Simulation summary

crystal, space group, functional, remark, maximum zone-center phonon frequency (no LO-TO splitting) [1/cm]
Nb2WS4Se2, Cm, rVV10, without LO-TO splitting, 366